GGA-PBEsol gives BaIn<sub>4</sub>Sb<sub>2</sub>(010) surface (No. 12) (t<sub>film</sub> = 10.2 Å) a density of states within about 0.2 eV of the Fermi level of 0.392 states/eV per atom. MS-PBEl gives HfZr2C3 (I4/mmm) a density of states within about 0.2 eV of the Fermi level of 0.131 states/eV per atom. r²SCAN gives the (10-10) surface of FeAl6Si2 (P-62m) (17.3 Å film) a density of states within about 0.2 eV of the Fermi level of 0.260 states/eV per atom. r2SCAN+SOC gives TiRuRhZn (No. 216) a density of states within about 0.2 eV of the Fermi level of 0.712 states/eV per atom and a mean Fermi velocity of 3.821 10⁵ m/s. GGA-PBEsol predicts that HfZr<sub>2</sub>Rh<sub>2</sub>NiAl<sub>3</sub>(010) surface (No. 38) (t<sub>film</sub> = 6.1 Å) (remark: doubtful) has a density of states within about 0.2 eV of the Fermi level of 1.003 states/eV per atom. HSE06 gives Ti<sub>4</sub>GaC<sub>2</sub>Se(11-20) surface (No. 187) (t<sub>film</sub> = 6.3 Å) a density of states within about 0.2 eV of the Fermi level of 0.287 states/eV per atom. BEEF-vdW predicts that ScTe<sub>2</sub>(100) surface (No. 71) (t<sub>film</sub> = 11.7 Å) (remark: doubtful) has a density of states within about 0.2 eV of the Fermi level of 0.430 states/eV per atom. r²SCAN gives VMo<sub>4</sub>Ge<sub>3</sub>(101) surface (No. 140) (t<sub>film</sub> = 8.7 Å) a density of states within about 0.2 eV of the Fermi level of 0.678 states/eV per atom. GGA-PBEsol gives Co<sub>2</sub>Pd<sub>2</sub>Ni<sub>3</sub>(110) surface (No. 44) (t<sub>film</sub> = 10.4 Å) a density of states within about 0.2 eV of the Fermi level of 1.218 states/eV per atom, a spin polarisation near the Fermi level of -77.78 % and a largest spin moment on one atom of 1.981 μB. GGA-PBEsol predicts that Ta<sub>4</sub>Mo(0001) surface (No. 166) (t<sub>film</sub> = 9.4 Å) has a density of states within about 0.2 eV of the Fermi level of 1.255 states/eV per atom. GGA-PBEsol gives ordered Mg<sub>0.75</sub>Zn<sub>0.25</sub>Ga(100) surface (No. 71) (t<sub>film</sub> = 4.5 Å) (remark: doubtful) a density of states within about 0.2 eV of the Fermi level of 0.511 states/eV per atom. SOGGA gives the (110) surface of FeCoNi4 (Pmm2) (8.0 Å film) a density of states within about 0.2 eV of the Fermi level of 1.139 states/eV per atom, a spin polarisation near the Fermi level of -75.39 % and a largest spin moment on one atom of 2.876 μB. rVV10 predicts that RhAg<sub>8</sub> (No. 139) has a density of states within about 0.2 eV of the Fermi level of 0.400 states/eV per atom. HSE06 gives Hf<sub>2</sub>Al(100) surface (No. 140) (t<sub>film</sub> = 6.8 Å) a density of states within about 0.2 eV of the Fermi level of 0.495 states/eV per atom. GGA-PBEsol predicts that YHfPt<sub>4</sub>Ga<sub>2</sub>(11-20) surface (No. 187) (t<sub>film</sub> = 8.6 Å) has a density of states within about 0.2 eV of the Fermi level of 0.588 states/eV per atom. GGA-PBEsol predicts that BaAuZn<sub>2</sub>Si (No. 107) has a density of states within about 0.2 eV of the Fermi level of 0.380 states/eV per atom, a shear modulus (Hill average) of 34.86 GPa, a Young's modulus (Hill average) of 90.26 GPa, an elastic constant C11 of 123.4 GPa, an elastic constant C12 of 33.11 GPa and an elastic constant C13 of 60.73 GPa. HSE06 gives IrPt<sub>8</sub>(001) surface (No. 139) (t<sub>film</sub> = 7.8 Å) a density of states within about 0.2 eV of the Fermi level of 0.972 states/eV per atom. r2SCAN+SOC predicts that BaMg<sub>2</sub>Ag<sub>2</sub>Ga<sub>2</sub>(10-11) surface (No. 166) (t<sub>film</sub> = 11.6 Å) (remark: doubtful) has a density of states within about 0.2 eV of the Fermi level of 0.412 states/eV per atom. r²SCAN predicts that ScCoCuIn (No. 216) has a density of states within about 0.2 eV of the Fermi level of 0.374 states/eV per atom, a mean Fermi velocity of 4.765 10⁵ m/s and a spin polarisation near the Fermi level of 10.41 %. HSE06 predicts that MgY<sub>6</sub>Ru<sub>5</sub>(001) surface (No. 71) (t<sub>film</sub> = 14.4 Å) has a density of states within about 0.2 eV of the Fermi level of 0.562 states/eV per atom. mTASK predicts that Ti<sub>3</sub>Ir<sub>2</sub>Zn<sub>3</sub>(10-10) surface (No. 189) (t<sub>film</sub> = 18.1 Å) has a density of states within about 0.2 eV of the Fermi level of 0.592 states/eV per atom. rev-vdW-DF2 gives HfPt<sub>3</sub>Pd<sub>4</sub>(010) surface (No. 71) (t<sub>film</sub> = 4.0 Å) (remark: doubtful) a density of states within about 0.2 eV of the Fermi level of 1.058 states/eV per atom. HSE06 gives Hf<sub>2</sub>ZrN<sub>2</sub>(11-20) surface (No. 160) (t<sub>film</sub> = 6.4 Å) a density of states within about 0.2 eV of the Fermi level of 0.596 states/eV per atom. vdW-DF3-opt1 gives ScRuPtSn (No. 119) a density of states within about 0.2 eV of the Fermi level of 0.272 states/eV per atom and a mean Fermi velocity of 7.178 10⁵ m/s. MS-PBEl predicts that the (110) surface of Ta5Ru (P4/mmm) (9.1 Å film) has a density of states within about 0.2 eV of the Fermi level of 1.068 states/eV per atom. r2SCAN+rVV10 gives the (001) surface of YScSb2 (Pmmn) (8.4 Å film) a density of states within about 0.2 eV of the Fermi level of 0.118 states/eV per atom. SOGGA predicts that Ir<sub>4</sub>CuAl<sub>5</sub>(110) surface (No. 123) (t<sub>film</sub> = 8.4 Å) has a density of states within about 0.2 eV of the Fermi level of 0.403 states/eV per atom. TM gives FeCoNi<sub>3</sub> (No. 107) a density of states within about 0.2 eV of the Fermi level of 1.028 states/eV per atom, a spin polarisation near the Fermi level of -69.41 % and a largest spin moment on one atom of 2.681 μB. GGA-PBEsol gives a film, in (100) orientation, of HfNbPd (about 8 Å thick, orientation given in the ordered crystal's axes, with silver in place of the outermost palladium) a density of states within about 0.2 eV of the Fermi level of 0.893 states/eV per atom. LDA predicts that a 2D form of Hf<sub>2</sub>VS<sub>4</sub>Se<sub>2</sub> (No. 12) (layer number N = 1) has a density of states within about 0.2 eV of the Fermi level of 0.516 states/eV per atom, a spin polarisation near the Fermi level of 91.94 % and a largest spin moment on one atom of 1.024 μB. WC+SOC gives a film, in (100) orientation, of Ti<sub>3</sub>GaAl<sub>2</sub> (~8 Å thick ({112} of the parent tetragonal lattice), outermost Al replaced by Ge) a density of states within about 0.2 eV of the Fermi level of 1.008 states/eV per atom. r²SCAN predicts that Cu<sub>3</sub>In(0001) surface (No. 194) (t<sub>film</sub> = 6.4 Å) has a density of states within about 0.2 eV of the Fermi level of 0.393 states/eV per atom.